{"formula": "cubic ordered Ga0.875Al0.125As", "sg": "F-43m, No. 216", "case": "potassium at the aluminum position, ordered phase of the alloy, optimal growth conditions for incorporation, chemical potentials of -1.08 eV (K) and -1.06 eV (Al) relative to their elemental references", "xc": "r2SCAN with HSE06 band edges", "remark": "not converged with the cell's size; the defect may not keep this charge in a larger cell; not checked against measurements", "formation energy at the VBM for charge state +1 [eV]": 3.84}
{"formula": "the gas-phase oxidative addition Pt(CH3)2(CO) + HI → PtH(CH3)2I(CO)", "xc": "r2SCAN-D4//ωB97X-D3(BJ)", "remark": "the same calculation in ωB97M-V missed its lab check on transition metals' reaction enthalpies; a species has a lower, rearranged form", "ΔH_rxn at 298 K [kJ mol⁻¹]": -84.7}